Computed values

With DFT-r2SCAN, we obtain for SnPd₂Mg₂ [Immm] an average volume per atom of 18.7 Å3/atom.

With r2SCAN+rVV10, we obtain for BiAgSr₂S₄ [P2/m] a modulus of elasticity in shear of 27.5 GPa, a modulus of elasticity of 71.8 GPa, a Poisson ratio (ν) of 0.31, a calculated density of 5.23 g cm⁻³, a bulk modulus under hydrostatic loading of 61.8 GPa and an A^U of 0.33.